Calculated properties

| Compound | System | Method | Remark | Result |
|---|---|---|---|---|
| polar orthorhombic (Pca21) ZrO2 with Ge on 9.38% of the cation sites | stress-free, one quasi-random Zr29Ge3O64 cell, single domain, axis 1 the long one and 3 along the polarization as counted from fluorite | r2SCAN+rVV10 | not checked against measurements; the polar phase is strongly distorted | substrate-clamped piezoelectric response d33,f along c -6.60 pm/V |
| monoclinic HfO2(001) between TaN(001) electrodes | O atom (bonded to 2 Hf at 1.98 to 2.19 Å and 1 Ta at 2.09 Å; 3.0 Å from the defect's centre; 2.0 Å into the monoclinic HfO2(001) from the electrode's outer plane) at O on N's site (in the electrode's outer plane) in a stack | r2SCAN ΔSCF | atoms' shifts narrowly missed their lab check; one small model of the interface; the stack has a lower, rebuilt form; the oxide's binding energies are probably too high | binding energy of the oxygen 1s core level from the Fermi energy, calibrated using one experimental line 531.44 eV |
| the gas-phase reaction Hdmap → CH3N(CH3)CH2CHCH2 + H2O | Hdmap: 1-dimethylamino-2-propanol | ωB97M(2)//PBE0-D3(BJ) | not checked against measurements | ΔH_298K of reaction 68.2 kJ mol⁻¹ |
| hydrogen interstitial near the heterointerface of an amorphous HfO₂ film on amorphous InGaZnO₄ | host a-InGaZnO₄, depth from interface 1: 6.8 Å, bonded neighbors: 1 O at q = +1, 1 O at q = -1 | r²SCAN | one site in one model; shallow levels aren't counted | q for E_VBM ≤ EF ≤ E_CBM in a-InGaZnO₄ 1 e |